Compound  Symmetry  Method  Net magnetic moment [μB/atom]
Ba2BrN  R-3m  HSEsol  0.00